Calculations on Si on Hf's site next to a vacancy of O in monoclinic HfO2 (P21/c) with HSE06 hybrid DFT (remark: some electrons of Si_Hf–v_O(-4) may be the host's own; some electrons of Si_Hf(-2) may be the host's own) yield an association energy for (Si_Hf-V_O)′′′′ formed from Si_Hf′′ + V_O′′ (isolated defects minus complex) of 1.30 eV.
With HSE06 hybrid DFT, we obtain for Ga on Hf's site next to Y on Zr's site in HfZrO4 (Pc) (an ordered alloy) a metastable trap level E_t − E_v (0/−1) of 1.67 eV, a metastable trap depth E_c − E_t (0/−1) of 3.91 eV, a metastable trap level E_t − E_v (−1/−2) of 1.09 eV and a metastable trap depth E_c − E_t (−1/−2) of 4.49 eV.
With HSE06 hybrid DFT, we obtain for a F-on-S substitution in GaYS3 (No. 40) (site 4b at 0.25 0.39 0.71) a trap level E_t − E_v (+1/0) of 1.97 eV, a trap depth E_c − E_t (+1/0) of 0.87 eV, a trap level E_t − E_v (0/−1) of 2.09 eV and a trap depth E_c − E_t (0/−1) of 0.76 eV.
Calculations on a neutral Mg vacancy in MgSnN2 (Pna21) (Mg-rich) with r2SCAN meta-GGA yield a defect formation energy of 7.19 eV.